Simulation summary

crystal & system & theory & remark & ¹⁷O quadrupole coupling C_Q (eQV_zz/h) [MHz] \\
\hline
a-InGaZnO$_4$ at a low density of 4.75 g/cm³ & O atom (bonded to 2 In and 1 Ga at 1.83 to 2.22 Å), quenched, defect-free, sample ID 7 & LAK on r²SCAN geometries & such values missed their lab check; a learned potential made the glass; the sign means little, as η is near 1 & -2.87 \\